| Crystal | Symmetry | Method | D(E) averaged from about 0.4 eV below to about 0.4 eV above E_F [states/eV per atom] |
|---|---|---|---|
| MgAgCa2 | No. 11 | r2SCAN+D3(BJ) | 0.713 |